Simulation summary

r2SCAN+rVV10 gives NbHf₂O₆ (space group P-3m1) a calculated band gap of 0.00 eV.